First-principles data

Q: What does r²SCAN+rVV10 on rescaled r²SCAN geometries give for B trapped at a vacancy of Au in AuAl2 (Fm-3m) (remark: not checked against measurements; the lowest interstitial has a host atom off its site, which may take a high barrier to reach)?
A: The log₁₀ cv for 50% B trapping at 100 °C (cv in vacancies per host atom) is -51.2, the log₁₀ cv for 50% B trapping at 400 °C (cv in vacancies per host atom) is -28.3 and the log₁₀ cv for 50% B trapping at 800 °C (cv in vacancies per host atom) is -17.6.

Q: What does r²SCAN ΔSCF on r²SCAN+rVV10 geometries give for a Hf atom (in a molecule with no bond to the surface; bonded to 12 C) of intact adsorbed HfCp2Me2 on α-cristobalite SiO2(101) with 4.9 single silanols per nm² (coverage 0.61 per nm²) (remark: not checked against measurements; less sure for a transition metal in a compound)?
A: The core-level Hf 4f7/2 binding-energy shift (relative to Hf bonded to 12 C in gaseous HfCp2Me2) is -0.22 eV, the initial-state part of the Hf 4f7/2 shift (relative to Hf bonded to 12 C in gaseous HfCp2Me2) is 0.33 eV and the final-state (screening) part of the Hf 4f7/2 shift (relative to Hf bonded to 12 C in gaseous HfCp2Me2) is -0.55 eV.

Q: What does r²SCAN+rVV10 give for a gain peak (mostly the C-H stretch of CH bonded to two C and Ir) in the infrared difference spectrum (after less before, reacting groups only, field normal to the surface, 20 cm-1 line width) of the step RuCp2 → Ru(C5H5)* + C5H5* on Ir(111)-(2×2)-O (fcc hollow, 1/4 ML) (cell area 1.0 nm²) (remark: not checked against measurements; the product may have lower forms)?
A: The IR band strength gained per cell, quoted for a single line with the same peak height is 1.3 km/mol.

Task: estimate the rev-vdW-DF2 result for phosphorus atom replacing chlorine in a free-standing BiOCl monolayer (remark: the same atoms are lower as another defect; not checked against measurements).
Answer: formation energy when neutral (from black P and Cl2 gas) 4.53 eV

Q: What does r²SCAN molecular dynamics give for the Si PKA in disilicon dinitride oxide (sinoite structure with axes ordered c < b < a, struck atom with 3 N and 1 O neighbours, 200-atom supercell at 0 K, kicked along [-1 0.3 -0.33], 23° from pointing at a bonded neighbour, on a path that misses the O atom 1.5 Å ahead by 0.6 Å, one trajectory after a 32.6 eV recoil)?
A: The ΔE_pot at 37.58 fs (relative to the pristine crystal) is 23.53 eV, the ΔE_pot at 55.86 fs (relative to the pristine crystal) is 25.08 eV, the ΔE_pot at 82.77 fs (relative to the pristine crystal) is 26.45 eV, the ΔE_pot at 124.73 fs (relative to the pristine crystal) is 23.71 eV, the ΔE_pot at 185.21 fs (relative to the pristine crystal) is 22.61 eV and the ΔE_pot at 276.43 fs (relative to the pristine crystal) is 21.05 eV.

Q: What does HSE06 give for Al substituting for Hf at the (101) twin boundary in monoclinic HfO2 (charge -1, one solute atom per 0.82 nm²) (remark: not checked against measurements; no finite-size charge correction)?
A: The min E_seg vs. substitutional solute in bulk HfO2 (E_seg < 0: segregation favored) is -0.64 eV.

Task: estimate the rev-vdW-DF2 result for CH3CH2I adsorbed on Rh(111) precovered with 9.9 F per nm² (1.01 nm² cell).
Answer: Bader charge on the adsorbate (net) 0.61 e, ΔΦ (after minus before adsorption) -1.76 eV and ω_max of the adsorbate (harmonic) 3077 cm⁻¹

Task: estimate the TASK result for P on In's site near the interface of Al2O3 on In-terminated InP(001) (0.4 Å into the InP from interface 1, the upper cation-terminated (001) face of InP against Al2O3, at a site bonded to 3 O + 2 P) (remark: one site in one model; shallow levels aren't counted; includes a wider rearrangement of the stack; a charge may be bound only by the small cell).
Answer: energetically favoured charge state with EF at the top of the InP valence band 2 e and stable charge q at the InP conduction-band edge Fermi level position -2 e

Q: What does r2SCAN give for substitutional C on the O site in bixbyite indium oxide (Ia-3) (net spin moment: 1 μB for charge +5, 0 μB for charge +4, metastable defect configuration for charge +4) (remark: it has rearranged away from the named sites; one charge is never the lowest (negative U); the same atoms are lower as another defect; an unsure charge correction; such values missed their lab check)?
A: The relaxation energy in charge state +5, from the equilibrium geometry of charge state +4 is 0.61 eV, the electron–phonon coupling strength (Huang–Rhys factor) in charge state +5, from the geometry of charge state +4 is 44, the effective phonon energy ħΩ in charge state +5, along the +5/+4 configuration coordinate is 9 meV and the effective phonon energy ħΩ in charge state +4, along the +5/+4 configuration coordinate is 12 meV.

Task: estimate the r2SCAN result for a Zn atom (bonded to 4 O; 3.79 Å from the defect) at interstitial H (charge -1; as a hydroxyl; nearest metals Zn at 2.4 Å, Zn at 2.4 Å, Zn at 2.7 Å, Zn at 2.9 Å and Ga at 3.3 Å) in amorphous Ga-Zn oxide (Ga:Zn = 1:2) (remark: such values missed their lab check; a learned potential made the glass; metals trap two of the electrons, and in HSE06 such forms are almost never as stable as charge +1; includes a lasting rearrangement of the glass).
Answer: ⁶⁷Zn NQCC (C_Q) 33.6 MHz and quadrupole asymmetry parameter η 0.74

Q: What does r²SCAN+rVV10 give for a CuInP2S6-type monolayer of CuBiP2Se6 in its polar form (polarization up, applied field D/ε0 normal to the layer, positive upward, frozen atoms) (remark: not checked against measurements)?
A: The frozen-ion polarizability normal to the layers per area divided by the vacuum permittivity ε_0 (slope of potential jump vs. field) is 5.61 Å.

Q: What does HSE06 ΔSCF on r²SCAN+rVV10 geometries give for a Si atom (in Cl5Si2; bonded to 2 Cl and Si, and to O of the surface) of the adsorbed product of the step O-H* + Si2Cl6 → O-Si(SiCl3)Cl2* + HCl (SiCl3 = trichlorosilyl) on hydroxylated hexagonal La2O3(0001), with 10.0 OH per nm² (coverage 0.83 per nm²) (remark: its lab check passed, but had no case like this; one of several forms of this termination; the surface is metastable, as it has a lower form; the product may have lower forms; a little less sure, as it converged slowly)?
A: The binding energy Eb of the silicon 2p3/2 level with respect to the vacuum level of the surface without adsorbates (calibrated to one measured line) is 105.56 eV.

Q: What does r²SCAN ΔSCF on r²SCAN+rVV10 geometries give for an F atom (bonded to W; F-W 1.84 Å; one of 2 alike) of intact adsorbed WF6 on clean GaN(10-10) surface (surface concentration Γ = 1.01 nm⁻²) (remark: not checked against measurements; partly dissociated, with a bond stretched by over 18%)?
A: The initial-state contribution to the F 1s core-level shift relative to F bonded to W in gas-phase WF6 is -1.25 eV.

Task: estimate the rev-vdW-DF2 result for the transition state for diffusion of O into the ferromagnetic Co(0001) surface (the most weakly bound atom of an adsorbed layer of 4.2 O atoms/nm² (2 per cell), with the others left on the surface, between its most stable site up to 2.15 Å deep and that 2.15 to 4.3 Å deep).
Answer: maximum displacement d_max of any host atom in response to all O in the supercell 0.32 Å and total host strain energy E_strain from all O atoms in the cell 1.88 eV

Q: What does r2SCAN give for an O atom (bonded to 2 Ga and 2 Zn; 2.94 Å from the defect) at interstitial H (charge +1; as a hydroxyl; nearest metals Zn at 2.4 Å, In at 2.7 Å, In at 2.8 Å, Zn at 2.9 Å and Ga at 3.2 Å) in amorphous In-Ga-Zn oxide (In:Ga:Zn = 1:4:1) (remark: such values missed their lab check; a learned potential made the glass)?
A: The ¹⁷O C_Q is -3.48 MHz and the quadrupole asymmetry parameter η is 0.41.

Task: estimate the TASK result for an O vacancy near an interface of the HfO2/SiO2/Si(001) stack (0.8 Å into amorphous SiO2 from interface 3 (second SiO2/HfO2 interface), site bonded to 2 Hf and 1 Si) (remark: one site in one model; one charge is only metastable; the defect moves or rebonds away from this site; not converged with the cell's size; the same calculation in HSE06 missed its lab check).
Answer: energy of the +2/0 charge transition level above the valence-band maximum of silicon -0.37 eV and energy of the +1/0 charge transition level above the valence-band maximum of silicon -1.03 eV

Q: What does HSE06 on r²SCAN geometries give for P-site S at the 30° In-core Shockley partial in indium phosphide (F-43m) (Burgers vector 1/6⟨112⟩, line along ⟨110⟩, glide plane (111), core structure: glide set, with its core atoms paired along the line, one defect per 16.7 Å of line) (remark: the same calculation in r2SCAN missed its lab check in Si; includes the potential of a charged line, which depends on the cell)?
A: The defect–dislocation interaction energy, attraction counted as positive, Fermi energy 0.83 eV above the valence band edge is 0.38 eV and the defect–dislocation interaction energy, attraction counted as positive, Fermi energy 1.33 eV above the valence band edge is 0.38 eV.

Task: estimate the ωB97M-V//ωB97X-D3(BJ) result for the reactant complex of the gas-phase protolysis SiH2(N(CH3)2)(OH) + H2O → SiH(N(CH3)2)(OH)2 + H2 (S = 0) (remark: not checked against measurements).
Answer: H − H(separated reactants) at 298 K -27.2 kJ/mol

Q: What does PBEsol on HSE06 geometries give for substitutional Al on the Si site neighboring substitutional Be on the Si site in 4H-silicon carbide (P63mc) (4H polytype, charge -1, spin 1, on the hexagonal site of Si and the hexagonal site of Si, about C1 symmetry, nucleus: Be with 3 C at 1.78 to 1.90 Å, part of the defect, 2.19 Å from the atom with the most spin) (remark: the ground state is unsure)?
A: The isotropic part of the beryllium-9 hyperfine coupling tensor is 1.31 MHz, the axial component b of the beryllium-9 hyperfine tensor (A∥ = A_iso + 2b) is 0.52 MHz and the spin-up minus spin-down electron count in the atom's Voronoi cell is 0.094 electrons.

Q: What does ωB97X-D3(BJ) give for the transition state for the gas-phase silylation reaction SnCl2 + SiHCl3 → Sn(SiCl3)Cl + HCl (S = 0 pathway)?
A: The modulus of the imaginary frequency ω‡ is 891 cm⁻¹, the Sn–H distance for the extra bond between the two reactants is 2.18 Å, the Mayer bond order of the additional Sn–H bond between the two reactants is 0.12 and the Hirshfeld partial charge summed over the first reactant's atoms is 0.04 e.

Task: estimate the HSE06//r²SCAN+rVV10 result for the reaction 1/2 H2(g) → H(surface) on clean rutile SnO2(110) surface with 3.1 H nm⁻² adsorbed (1.29 nm² surface cell) (remark: not checked against measurements; a rebuilt layer, which a real surface needn't reach; electrons probably enter the slab's conduction band, so it's sensitive to the cell and method; sensitive to the slab's thickness).
Answer: average reaction energy from zero to this coverage -0.94 eV and mean differential reaction energy over the coverage step from 1.6 per nm² to this coverage -0.89 eV

Task: estimate the rev-vdW-DF2 with spin-orbit coupling result for a 5-layer stack of InSe in AbbA BccB CaaC AbbA CaaC stacking (bottom-up stacking notation, uppercase anions) (remark: not checked against measurements).
Answer: CBM at Γ vs. vacuum (top surface) -5.062 eV, share of the CBM partial charge density in layer 1 from the bottom 16 %, share of the CBM partial charge density in layer 2 from the bottom 20 %, share of the CBM partial charge density in layer 3 from the bottom 23 %, share of the CBM partial charge density in layer 4 from the bottom 23 % and share of the CBM partial charge density in layer 5 from the bottom 18 %

Q: What does HSE06 give for vanadium (V, which isn't a vacancy) on Ga's site in zinc-blende GaP (F-43m) (net spin 2 μB at charge 0 and 3 μB at charge -1) (remark: from an extrapolated curve; such barriers missed their lab check, and real ones can be far lower)?
A: The ΔEb for electron capture, q = 0 (classical, from potential energy curves along the configuration coordinate) is 0.33 eV.

Q: What does PBEsol give for non-polar orthorhombic (Pbcn) HfO2 with C on 1.56% of the anion sites and compensating vacancies on 1.56% of the O sites (Hf32CO62 periodic cell, no epitaxial constraint, relaxed lattice) (remark: not checked against measurements)?
A: The relative energy (polar Pca2_1 phase = 0) is 83.6 meV per formula unit.